First-principles data

tetragonal LaCuCoP₂ [I-4m2, no. 119] / PET-OMat-S (machine-learned potential) / volume: 16.2 Å^3/atom
orthorhombic Lu₄AsTe₃ [Cmmm, no. 65], 1 GPa / DFT (r2SCAN) / volume: 26.1 Å^3/atom
trigonal Ga₂Al₄P₅As [P3m1, no. 156] / DFT (r2SCAN) / volume: 20.8 Å^3/atom
Si4CGe3 [P3m1] / DFT (r2SCAN) / volume: 18.5 Å^3/atom
trigonal In₃N₂Sb [P31m, no. 157], uniaxial strain ∥ [0001]: -1% / PET-OMAD-S (machine-learned potential) / volume: 20.6 Å^3/atom
monoclinic SrSe₂ [C2/c, no. 15] / optB88-vdW / volume: 29.3 Å^3/atom
rhombohedral PbCd₃S₃Se [R3m, no. 160], 6 GPa / N12 / volume: 25.3 Å^3/atom
orthorhombic Ca₂PdPtAu₂Al₄ [Amm2, no. 38] / DFT (r2SCAN) / volume: 19.6 Å^3/atom